Simulation summary

| compound | symmetry | theory | result |
|---|---|---|---|
| Cu2RuGa | P4/mmm | DFT (r2SCAN) | abs(C_Q) for Ru 98.5 MHz; maximum ruthenium nuclear quadrupole resonance (NQR) frequency 29.6 MHz; V_zz at the Ga nucleus 6.96 ×10²¹ V/m²; asymmetry parameter of the electric field gradient at Ga 0.00; abs(C_Q) for Ga 28.8 MHz; maximum gallium nuclear quadrupole resonance (NQR) frequency 14.4 MHz |
| TiNiZn2 intermetallic | I4/mmm | DFT (r2SCAN) | abs(C_Q) for Ni 7.37 MHz; maximum nickel nuclear quadrupole resonance (NQR) frequency 3.68 MHz |
| CaLi4O8Si2Sr | Pbcm | DFT (r2SCAN) | abs(C_Q) for Ca 2.99 MHz; maximum calcium nuclear quadrupole resonance (NQR) frequency 0.637 MHz |
| BaAlGe3 | Fmm2 | DFT (r2SCAN) | abs(C_Q) for Al 0.399 MHz; maximum aluminum nuclear quadrupole resonance (NQR) frequency 0.109 MHz |
| C4H8MgN2O8S | P-1 | r²SCAN+rVV10 | abs(C_Q) for S 37.1 MHz; maximum sulfur nuclear quadrupole resonance (NQR) frequency 18.9 MHz |
| lanthanum manganese rhodium phosphide LaMnRhP2 | I-4m2 | DFT (r2SCAN) | abs(C_Q) for Mn 15.2 MHz; maximum manganese nuclear quadrupole resonance (NQR) frequency 4.55 MHz; V_zz at the Rh nucleus 4.64 ×10²¹ V/m²; asymmetry parameter of the electric field gradient at Rh 0.20; V_zz at the P nucleus -3.45 ×10²¹ V/m²; asymmetry parameter of the electric field gradient at P 0.65 |
| scandium hafnium germanide ScHfGe2 | Amm2 | DFT (r2SCAN) | abs(C_Q) for Hf 118 MHz; maximum hafnium nuclear quadrupole resonance (NQR) frequency 24.7 MHz |
| ScZr2Al2 intermetallic | P4/mbm | DFT (r2SCAN) | abs(C_Q) for Zr 41.6 MHz; maximum zirconium nuclear quadrupole resonance (NQR) frequency 11.6 MHz; V_zz at the Al nucleus 1.80 ×10²¹ V/m²; asymmetry parameter of the electric field gradient at Al 0.04; abs(C_Q) for Al 6.40 MHz; maximum aluminum nuclear quadrupole resonance (NQR) frequency 1.92 MHz |
| Cs2Po3Ti | Cmcm | r²SCAN+rVV10 | abs(C_Q) for Ti 8.01 MHz; maximum titanium nuclear quadrupole resonance (NQR) frequency 1.67 MHz |
| nickel indium sulfide NiInS2 | Cc | DFT (r2SCAN) | abs(C_Q) for In 30.1 MHz; maximum indium nuclear quadrupole resonance (NQR) frequency 4.63 MHz |
| Cl6LiSbSn | P312 | r²SCAN+rVV10 | abs(C_Q) for Cl 22.0 MHz; maximum chlorine nuclear quadrupole resonance (NQR) frequency 11.8 MHz |
| manganese palladium silicide MnPdSi | Pnma | DFT (r2SCAN) | abs(C_Q) for Pd 22.5 MHz; maximum palladium nuclear quadrupole resonance (NQR) frequency 6.54 MHz; V_zz at the Si nucleus 0.97 ×10²¹ V/m²; asymmetry parameter of the electric field gradient at Si 0.07 |
| zinc indium fluoride Zn2In2F7 | C2/m | DFT (r2SCAN) | abs(C_Q) for In 279 MHz; maximum indium nuclear quadrupole resonance (NQR) frequency 46.2 MHz |
| strontium copper ruthenium oxide Sr4CuRu3O12 | I4/mmm | r²SCAN+U | abs(C_Q) for Cu 145 MHz; maximum copper nuclear quadrupole resonance (NQR) frequency 72.5 MHz |
| barium bismuth zinc fluoride BaBiZnF7 | P2_1/c | DFT (r2SCAN) | abs(C_Q) for Bi 98.1 MHz; maximum bismuth nuclear quadrupole resonance (NQR) frequency 15.9 MHz; V_zz at the Zn nucleus -5.38 ×10²¹ V/m²; asymmetry parameter of the electric field gradient at Zn 0.59; abs(C_Q) for Zn 15.9 MHz; maximum zinc nuclear quadrupole resonance (NQR) frequency 4.49 MHz |
| palladium copper antimonide Pd14CuSb | Amm2 | DFT (r2SCAN) | abs(C_Q) for Sb 57.8 MHz; maximum antimony nuclear quadrupole resonance (NQR) frequency 15.7 MHz |
| KNaC2 | Pnma | DFT (r2SCAN) | abs(C_Q) for Na 1.06 MHz; maximum sodium nuclear quadrupole resonance (NQR) frequency 0.533 MHz; V_zz at the C nucleus -6.69 ×10²¹ V/m²; asymmetry parameter of the electric field gradient at C 0.02 |
| KI4Br | P-1 | r²SCAN+rVV10 | abs(C_Q) for Br 221 MHz; maximum bromine nuclear quadrupole resonance (NQR) frequency 116 MHz |
| copper vanadium tungsten selenide Cu6VWSe8 | F-43m | DFT (r2SCAN) | abs(C_Q) for V 8.12 MHz; maximum vanadium nuclear quadrupole resonance (NQR) frequency 1.74 MHz; V_zz at the W nucleus -2.12 ×10²¹ V/m²; asymmetry parameter of the electric field gradient at W 0.00 |
| AsCd4KP2 | R-3m | r²SCAN+rVV10 | abs(C_Q) for As 28.4 MHz; maximum arsenic nuclear quadrupole resonance (NQR) frequency 14.2 MHz; V_zz at the P nucleus 0.46 ×10²¹ V/m²; asymmetry parameter of the electric field gradient at P 0.00 |
| lanthanum titanium germanide LaTiGe | I4/mmm | DFT (r2SCAN) | abs(C_Q) for Ti 5.44 MHz; maximum titanium nuclear quadrupole resonance (NQR) frequency 1.15 MHz; V_zz at the Ge nucleus 0.66 ×10²¹ V/m²; asymmetry parameter of the electric field gradient at Ge 0.00; abs(C_Q) for Ge 3.13 MHz; maximum germanium nuclear quadrupole resonance (NQR) frequency 0.522 MHz |
| strontium gadolinium tungsten oxide Sr2GdWO6 | C2/m | r²SCAN+U | abs(C_Q) for Gd 276 MHz; maximum gadolinium nuclear quadrupole resonance (NQR) frequency 158 MHz; V_zz at the W nucleus 9.74 ×10²¹ V/m²; asymmetry parameter of the electric field gradient at W 0.37 |
| Hf2Zn3Al | P63/mmc | DFT (r2SCAN) | abs(C_Q) for Zn 10.5 MHz; maximum zinc nuclear quadrupole resonance (NQR) frequency 3.12 MHz; V_zz at the Al nucleus 1.47 ×10²¹ V/m²; asymmetry parameter of the electric field gradient at Al 0.00; abs(C_Q) for Al 5.20 MHz; maximum aluminum nuclear quadrupole resonance (NQR) frequency 1.56 MHz |
| rubidium germanium iodide | P2_12_12_1 | r²SCAN+rVV10 | abs(C_Q) for Ge 10.0 MHz; maximum germanium nuclear quadrupole resonance (NQR) frequency 1.65 MHz |